Calculated properties

| crystal | symmetry | case | method | long-time μ_loc (DMFT) [Bohr magnetons] | maximum root-mean-square z component of the instantaneous local moment in DMFT [Bohr magnetons] |
|---|---|---|---|---|---|
| Cs2AgMgF6 | P4/mmm | double counting: following, kelvin: 600 | PBEsol+DMFT at 600 K, paramagnetic | 0.9 | 0.94 |
| T′-phase La2CuO4 | - | kelvin: 600 | PBEsol+DMFT at 600 K, paramagnetic | 0.2 | 0.73 |